crystal	space group	system	method	remark	result
uncoated rutile-phase TiO2(110)	-	ordered monolayer of the thiol C12H23F3S (R-SH → RS* + H*, R = 12,12,12-trifluorododecyl, H* on a surface anion), Γ = 3.92 molecules nm⁻², 3/cell	rev-vdW-DF2	this kind of calculation missed its lab check; sensitive to the slab's thickness; such tilts were far too large; not every molecule is bonded to the surface; protons moved, so the layer isn't quite the equation's product	average angle between the molecular tails and the surface normal 44.7 °
WCl5 bound to hydroxylated bixbyite-phase Y2O3(111), areal density of bridging OH 3.1/nm²	-	coverage 0.52 per nm², reacted: split into WCl4 (on O and Y) and Cl (on Y), 1 W-Cl bond opened	RPBE-D3//r2SCAN+rVV10	not checked against measurements; other products may be lower	reaction energy for chemisorption from the gas, with reaction at the surface (negative = exothermic) -4.44 eV
α-quartz SiO2(10-10) with 7.6 vicinal silanols per nm², after replacing 0.8 OH per nm² by Cl	-	in-plane supercell area: 1.31 nm2	RPBE//r2SCAN+rVV10	-	shift of the vacuum level from the unmodified surface, relative to the potential deep in the slab 0.07 eV
the reaction CHCHCCC* → CHCHC* + C2* on Al/Cu-terminated η2-CuAl(001) (axes b < c < a)	-	-	harmonic transition-state theory on RPBE//rev-vdW-DF2	the surface itself rearranges	log10 of the rate constant of the forward reaction in s⁻¹ at 200 °C -5.9; log10 of the rate constant of the forward reaction in s⁻¹ at 300 °C -2.6; log10 of the rate constant of the forward reaction in s⁻¹ at 400 °C -0.2; log10 of the reverse reaction rate per site in s⁻¹ at unit coverages and 300 °C 5.6
amorphous InGaZnO_x (In/Ga/Zn molar ratio 2/2/1)	-	Zn atom (neighbours O at 1.85, 1.93, 2.03 and 2.15 Å; nearest metal Ga at 2.71 Å; 2.89 Å from the defect) at interstitial H (charge +1; as a hydroxyl; nearest metals In at 2.7 Å, Zn at 2.9 Å, In at 3.0 Å, Zn at 3.0 Å and In at 3.0 Å)	r²SCAN	not checked against measurements; a learned potential made the glass; includes a lasting rearrangement of the glass; without the cell's charged background, about 0.2 eV higher per unit of positive charge; with the core hole its sign may differ	initial-state zinc 1s core-electron binding energy minus its mean value in the film without defects 0.46 eV; initial-state ΔBE(Zn 1s) vs. the same atom without the defect 0.56 eV
amorphous InGaZnO_x (In/Ga/Zn molar ratio 5/1/3)	-	Zn atom (bonded to 4 O; 2.43 Å from the defect) at an O vacancy (charge +2; the missing O was bonded to 2 In and 2 Zn; nearest metals In at 2.1 Å, Zn at 2.4 Å, In at 2.6 Å, Zn at 2.8 Å and Zn at 2.8 Å)	r²SCAN	not checked against measurements; a learned potential made the glass; includes a lasting rearrangement of the glass; without the cell's charged background, about 0.2 eV higher per unit of positive charge; with the core hole its sign may differ	initial-state zinc 1s core-electron binding energy minus its mean value in the film without defects -0.16 eV; initial-state ΔBE(Zn 1s) vs. the same atom without the defect 0.10 eV
glassy HfAl2O5	-	reaction Al-O + H2 → Al-H + H-O of one molecule with one Al-O bond, one representative 1.79 Å bond, the attacked aluminum having 4 O neighbours and the leaving O having 1 Al and 2 Hf neighbours at 120° and 128° from the bond, pre-reaction complex	r2SCAN+rVV10	a learned potential made the glass	separation between the Al under attack and the departing O 1.79 Å; separation between the Al under attack and the incoming molecule's attacking H 2.99 Å; d(H_attacking–H_transferred) 0.75 Å; leaving O–transferred H separation 3.12 Å
aqueous [SrBr(H2O)6]⁺	-	pentagonal bipyramidal, singlet	B3LYP-D4/C-PCM with no outer waters	-	maximum harmonic vibrational wavenumber 3852 1/cm
4H-SiC	P63mc	P on C's site next to vanadium (V, which isn't a vacancy) on Si's site, 4H polytype, charge +1, spin 1/2, on the quasi-cubic site of C and the quasi-cubic site of Si, about Cs symmetry, nucleus: Si with 3 C at 1.86 to 1.87 Å and 1 P at 2.17 Å, 3.76 Å from the atom with the most spin, mean of 2 alike	PBEsol on HSE06 geometries	-	atomic spin population (Voronoi partitioning) 0.009 electrons
amorphous InGaZnO_x (In/Ga/Zn molar ratio 4/1/1)	-	O atom (neighbours Ga at 1.83 Å (which has 4 O), Zn at 1.95 Å (4 O), In at 2.08 Å (6 O); 1.52 Å from the defect) at an O vacancy (charge +2; the missing O was bonded to 2 In and 1 Ga; nearest metals Ga at 2.2 Å, In at 2.3 Å, In at 2.4 Å, Zn at 3.0 Å and In at 3.0 Å), broadened by 1 eV, energy scale aligned to the experimental peak of ZnO	r2SCAN with a full core hole	not checked against measurements; a learned potential made the glass; includes a lasting rearrangement of the glass	oxygen K-edge photoabsorption cross section at peak 1 of 4 1.09 Mb; oxygen K-edge photoabsorption cross section at peak 2 of 4 1.01 Mb; photoabsorption cross-section σ at the 3rd of 4 O K-edge peaks 0.46 Mb; O K-edge XAS intensity at the top of peak 4 of 4 (as a cross section) 0.49 Mb
protonolysis reaction AlF3(g) + CH3CH2OH(g) → Al(CH3CH2O)F2(g) + HF(g)	-	-	collision-limit rate theory on r2SCAN-D4//ωB97X-D3(BJ)	the same calculation in ωB97M-V missed its lab check on rates; no saddle was found, and the real rate may be far lower; the pair may be trapped as a complex	log10 of the upper-bound bimolecular rate constant in cm³/(molecule·s) at 100 °C (high-pressure limit) -15.3; log10 of the upper-bound bimolecular rate constant in cm³/(molecule·s) at 200 °C (high-pressure limit) -14.1; log10 of the upper-bound bimolecular rate constant in cm³/(molecule·s) at 300 °C (high-pressure limit) -13.3; log10 of the upper-bound bimolecular rate constant in cm³/(molecule·s) at 400 °C (high-pressure limit) -12.7
dinickel silicide (Ni2Si)	Pnma	vacancy-mediated calcium diffusion, Ni-substitutional, in a pair with V_Ni, axes chosen so that c > a > b	RPBE on r2SCAN geometries	not checked against measurements; an upper bound; activation energies built on it missed their lab check	diffusion barrier along [100] 1.49 eV; upper bound on the barrier to 3D long-range migration, Em 1.66 eV
amorphous In-Zn mixed oxide with a molar In-to-Zn ratio of 2:1	-	O atom (bonded to 4 In and 1 Zn; 2.33 Å from the defect) at an O vacancy holding one H (charge -1; as H on metal; the missing O was bonded to 3 In; nearest metals In at 1.7 Å, In at 2.3 Å, In at 2.5 Å, In at 3.0 Å and In at 3.0 Å)	r²SCAN	not checked against measurements; a learned potential made the glass; the structure isn't a minimum in HSE06; it may ionize in a larger cell; metals trap two of the electrons, and in HSE06 such forms are almost never as stable as charge +1; without the cell's charged background, about 0.2 eV higher per unit of positive charge; with the core hole its sign may differ	initial-state oxygen 1s core-electron binding energy minus its mean value in the film without defects 0.29 eV; initial-state ΔBE(O 1s) vs. the same atom without the defect 0.22 eV
glassy LaAlO3	-	reaction Al-O + NH3 → Al-NH2 + H-O of one molecule with one Al-O bond, reaction at Al in 4-fold O coordination, cleaving a representative 1.76 Å bond to O that is linked to 2 Al and 1 La at 120° and 134° to the cleaved bond	transition-state theory on r2SCAN+rVV10	not checked against measurements; a learned potential made the glass; other bonds change too; may be several orders of magnitude too high; the search is unsure in glasses with a metal; the attacked bond doesn't fully break; no tunnelling or back reaction	log10 rate coefficient (s⁻¹, molecule already at the bond, 25 °C) 12.1; log₁₀ k_eff (effective rate per bond in s⁻¹, equilibrium with 1 bar gas, 25 °C) -27.7
single Ru adatom at a close-packed step on the Ni(100) surface	-	-	r2SCAN+rVV10	the adatom is metastable, as it's lower once it enters or rearranges the surface	ΔE(terrace → step foot) -0.377 eV
glassy GeS2	-	one CO molecule	r2SCAN+rVV10	not checked against measurements; a learned potential made the glass	median lowest-site insertion energy E_ins (5 cells, free-gas reference, negative = bound) -0.28 eV; ZPE-corrected solution energy at the most stable site (relative to the free gas, negative if bound, median of 5 cells) -0.26 eV